PBE0-D3(BJ) gives gaseous [BCl2(OH)]2 a distance between the two central atoms of 4.723 Å.